First-principles data

Calculations on Fr₂MnI₄Cl₂ in I4/mmm, no. 139 with DFT-PBEsol (remark: doubtful: the cell and its end members may not have kept one structure) yield an enthalpy of mixing ΔH_mix from the Fm3̄m end members Fr₂MnCl₆ and Fr₂MnI₆ of 10.05 meV per atom.